Computed values

formula, space group, method, result
Sc4ZrSb5, Immm, r2SCAN+rVV10, ε2 at 3 eV excluding the intraband (Drude) term 15; ε2 at 5 eV excluding the intraband (Drude) term 7.9
MgTiRh2, Fm-3m, r2SCAN meta-GGA, ε2 at 0.5 eV excluding the intraband (Drude) term 92; ε2 at 0.75 eV excluding the intraband (Drude) term 78; ε2 at 1 eV excluding the intraband (Drude) term 52; ε2 at 1.25 eV excluding the intraband (Drude) term 36; ε2 at 1.5 eV excluding the intraband (Drude) term 25; ε2 at 2 eV excluding the intraband (Drude) term 13
ScAu2Al2, #129, r2SCAN meta-GGA, ε2 at 3 eV excluding the intraband (Drude) term 15; ε2 at 5 eV excluding the intraband (Drude) term 6.4
NbRuPtCu, #47, r2SCAN meta-GGA, ε2 at 0.5 eV excluding the intraband (Drude) term 31; ε2 at 0.75 eV excluding the intraband (Drude) term 29; ε2 at 1 eV excluding the intraband (Drude) term 38; ε2 at 1.25 eV excluding the intraband (Drude) term 47; ε2 at 1.5 eV excluding the intraband (Drude) term 50; ε2 at 2 eV excluding the intraband (Drude) term 46
MoMnFe4, #216, r2SCAN meta-GGA, ε2 at 3 eV excluding the intraband (Drude) term 20; ε2 at 5 eV excluding the intraband (Drude) term 9.2
Sn3Se4, #12, r2SCAN+rVV10, ε2 at 0.5 eV excluding the intraband (Drude) term 25; ε2 at 0.75 eV excluding the intraband (Drude) term 17; ε2 at 1 eV excluding the intraband (Drude) term 15; ε2 at 1.25 eV excluding the intraband (Drude) term 8.8; ε2 at 1.5 eV excluding the intraband (Drude) term 6.4; ε2 at 2 eV excluding the intraband (Drude) term 6.6
HoNi4Cd, F-43m, r2SCAN meta-GGA, ε2 at 0.5 eV excluding the intraband (Drude) term 61; ε2 at 0.75 eV excluding the intraband (Drude) term 73; ε2 at 1 eV excluding the intraband (Drude) term 46; ε2 at 1.25 eV excluding the intraband (Drude) term 41; ε2 at 1.5 eV excluding the intraband (Drude) term 33; ε2 at 2 eV excluding the intraband (Drude) term 18
Pt5Cu, C2/m, r2SCAN meta-GGA, ε2 at 3 eV excluding the intraband (Drude) term 10; ε2 at 5 eV excluding the intraband (Drude) term 4.8